First-principles data

RhBi$_{2}$ [C2/m] was studied in SevenNet-l3i5 (machine-learned potential), where its ΔH$_{f}$ equals -0.2 eV atom⁻¹.

Within CHGNet 0.3.0 (machine-learned potential), titania-B (-0.5% uniaxial strain along [100]) is found to have a strain energy of 0.133 meV atom⁻¹ and a longitudinal stress in uniaxial tension (+) or compression (−) of -0.682 GPa.

TiNi$_{3}$Ge$_{2}$ [P6$_{3}$/mmc] was studied in SevenNet-0 (machine-learned potential), where its V/N equals 13 Å³/atom.

Sc$_{2}$FeIn [P4/mmm] was studied in PET-OMat-S (machine-learned potential), where its wavenumber of the lowest-lying optical phonon at the Brillouin zone centre (negative if imaginary) equals 118.1 cm⁻¹.